Computed values

tetragonal Th2Cu (space group I4/mcm) / r2SCAN meta-GGA / net magnetic moment: 0.00 μB per atom
BaZn5 (space group Cmcm) / r²SCAN+rVV10 / net magnetic moment: 0.00 μB per atom
cubic calcium dodecaboride(1 1 0) slab (space group Fm-3m) / r²SCAN+rVV10 / surface energy: 2.45 J/m²
tetragonal Co8Ir (space group I4/mmm), dilute Li solute / r2SCAN meta-GGA / heat of solution of Li: 0.28 eV / heat of solution of Li at saturation: 1.07 eV / change of volume by one atom of Li: -0.1 Å³
monoclinic rubidium tantalate / HSE06 hybrid DFT / net magnetic moment: 0.00 μB per atom
Pr3Si2 (space group P4/mbm) / r2SCAN meta-GGA / shear modulus: 38 GPa / Young's modulus: 96 GPa
rhombohedral PbBi6Te10 (space group R-3m) / HSE06 hybrid DFT / calculated band gap: 0.84 eV
scheelite-type yttrium vanadate, Br_{i} defect / r2SCAN meta-GGA (remark: with the framework broken) / binding energy of one added Br atom: -5.74 eV